Computed values

compound & symmetry & method & result \\
\hline
L10 Ni$_{2}$FeGa & - & r2SCAN & average interband dielectric loss factor ε″ over the 800–2500 nm band 14 \\
lead copper bromide (Pb$_{5}$CuBr$_{12}$) & C2/m, #12 & r2SCAN+U+rVV10 & magnetization M 0.06 Bohr magnetons per atom \\
cesium magnesium zinc phosphide (CsMg$_{2}$Zn$_{2}$P$_{3}$) & Pmmm, #47 & r2SCAN & E(VB) − E(VB−1) 0.00 eV \\
molybdenum oxide (Mo$_{17}$O$_{47}$) & P1, #1 & r2SCAN+U & ΔE$_{f}$ -1.92 eV per atom \\
Y$_{4}$CoIn$_{3}$ intermetallic & P4/mmm, #123 & r2SCAN & atomic volume 24.8 Å³/atom \\
Na$_{2}$TiOS$_{2}$ & P2$_{1}$/c, #14 & r2SCAN with spin–orbit coupling & r2SCAN band gap with spin-orbit coupling 2.83 eV \\
C28H32MnN10O8 & P-1 & r2SCAN+rVV10 shifted to the HSE06 gap & index of refraction at 589 nm for light polarized 39° from the c-axis 1.64; principal refractive index at 589 nm (53° from a) 1.68; index of refraction at 34° to the b-axis for a wavelength of 589 nm 1.77 \\
strontium antimonide (Sr$_{3}$Sb) & Pnma, #62 & r2SCAN+rVV10 & net spin moment with SOC 0.99 μB per formula unit \\
CsVOCl$_{4}$ & C2, #5 & r2SCAN+rVV10 & conduction-band density-of-states effective mass 7.6 m0; effective density of states in the conduction band at 300 K 5.3e+20 per cm³; splitting between the lowest and second-lowest conduction bands 1.39 eV; hole mass 3.6 m0; m*$_{DOS}$,h 7.1 m0; N$_{v}$ at 300 K 4.8e+20 per cm³ \\
BiTeAt & P3m1, #156 & r2SCAN+rVV10 & electric field gradient V$_{zz}$ at At 33.6 ×10²¹ V/m²; η$_{Q}$(At) 0.00 \\
Ni2P & Pnma & r2SCAN & reflectivity (450 nm) 44 %; reflectivity (550 nm) 49 %; reflectivity (633 nm) 52 %; reflectivity (650 nm) 53 % \\
C$_{6}$H$_{14}$ClNO$_{6}$ & P2$_{1}$, #4 & HSE06 & theoretical smallest direct gap 7.29 eV; theoretical electronic band gap E$_{g}$ with SOC included 7.21 eV \\